{"formula": "m-ZrO₂", "case": "nitrogen-on-oxygen substitution, most favourable atomic arrangement for each defect charge", "xc": "DD-r2SCAN", "remark": "the supercell may bias an open shell's anisotropy; not checked against measurements", "min eig(P_ij), elastic dipole tensor, q = +2, E_F − E_VBM = 0 (positive for expansion) [eV]": 0.1, "P_2 (principal elastic dipole components ordered P_1 ≤ P_2 ≤ P_3, positive = expansive), q = +2, E_F = E_VBM [eV]": 4.3, "maximum principal elastic dipole, charge +2, E_F − E_VBM = 0 (positive for expansion) [eV]": 9.6}